Computed values

| Formula | Symmetry | System | Method | Remark | Result |
|---|---|---|---|---|---|
| RuNiSnSi(100) surface | #31 | 7.4 Å thin film | PET-OMat-S (machine-learned potential) | - | E_surf 1.62 J m⁻² |
| B2 TiZn(110) surface | - | 8.8 Å thin film | GGA-PBE | doubtful: it includes the strain energy of another functional's geometry | E_surf 1.81 J m⁻² |
| Si3C2Ge | #4 | As_Ge, 1/4 substitution | LDA | - | DOS within ~0.4 eV of E_F 0.174 states/eV per atom |
| galena (PbS) | - | In_Pb, x_In = 12.5% | HSEsol | doubtful | net spin magnetic moment per cell 0.000 μB; highest spin magnetic moment among all atomic sites 0.000 μB |
| Mg3NF3 | #221 | neutral Vac_F, 28-site supercell, all Δμ = 0 relative to the elemental phases | PBE+D3(BJ) | doubtful: it includes the strain energy of another functional's geometry | defect formation energy 6.60 eV |
| MgCdTeSe | #24 | - | PET-OMat-S (machine-learned potential) | - | transverse wave speed c_T in a polycrystalline solid 1.776 km s⁻¹; Debye temperature Θ_D from the average sound velocity 187.4 K |
| PbSi3C3Sn | #6 | - | r²SCAN | - | DOS within ~0.4 eV of E_F 0.152 states/eV per atom |
| Fe3CoNi2 | #12 | - | SevenNet-0 (machine-learned potential) | - | volume per atom 11.3 Å3/atom |
| ZrTi4N5(100) surface | #12 | 13.1 Å thin film | GGA-PBEsol | - | workfunction 3.82 eV |
| ZrWC2 | P-6m2 | (11-20) surface, 9.1 Å film | optB88-vdW | - | DOS within ~0.2 eV of E_F 0.641 states/eV per atom |
| TaNbVN3 | #156 | neutral Nb_V, 24-site supercell, all Δμ = 0 relative to the elemental phases | GGA-PBEsol | - | defect formation energy -0.12 eV |
| SnSiO4 | #20 | Ga_Sn, 1/4 substitution | AM05 | - | net spin magnetic moment per cell 1 μB; highest spin magnetic moment among all atomic sites 0.159 μB |
| Hf2ZrS6 | #148 | sheet, layer count 2 | PBE+D3(BJ) | - | VBM depth below vacuum 6.35 eV |
| TaNbSe2Te2 | #187 | Ga_Nb, 1/4 substitution | GGA-PBE | doubtful: it includes the strain energy of another functional's geometry | substitutional energy 2.92 eV |
| SnPtS4 | #10 | As_S (next to 1 Pt and 2 Sn), -2.25% biaxial strain in the (001) plane ({10-10} of the parent hexagonal lattice), 25% As doping | PBE+D3(BJ) | - | cell parameter a 5.180 angstrom; lattice parameter b 3.547 angstrom; unit-cell parameter c 6.496 angstrom; doped-site bond distance d_avg, averaged over the 3 nearest neighbours 2.703 angstrom; change in average atomic volume 2.857 % |
| Cr2F5 | C2/c | neutral Cr vacancy (6-fold site), 28-atom cell, Cr-rich | GGA-PBEsol | - | defect formation energy 1.73 eV |
| rock salt NaH(001) surface | - | 21.6 Å thin film | r²SCAN | - | VBM depth below vacuum 4.41 eV |
| ScAlO3 | #161 | - | GGA-PBE | doubtful | electron effective mass m* 2.91 m0 |
| BaZnOS(100) surface | #63 | 5.9 Å thin film | GGA-PBEsol | - | nearest-neighbor distance averaged over all atoms 2.208 angstrom; height difference between the highest and lowest nuclei in the film 4.347 angstrom; shortest nearest-neighbor distance 1.829 angstrom |
| TiSiO4 | #216 | neutral Vac_Ti, cell size N_atoms = 24 | LDA+U | - | net spin magnetic moment per cell 4 μB; highest spin magnetic moment among all atomic sites 0.646 μB |
| TiNbGe2Si2 | C2 | - | GGA-PBE | - | ΔE_f -0.42 eV per atom |
| anti-CdI2-type Ta2C(10-10) surface | - | 10.8 Å thin film | PET-MAD-S 1.6 (machine-learned potential) | - | E_surf 3.81 J m⁻² |
| 1T-PtSe2 | - | sheet, 1-layer | PBE+D3(BJ) | - | cleavage energy 0.66 J m⁻² |
| Hf4Ti3IrSi8 | Pm | neutral Si vacancy (site 6 of 8), 32-atom cell, from the pure elements | GGA-PBEsol | - | defect formation energy 1.71 eV |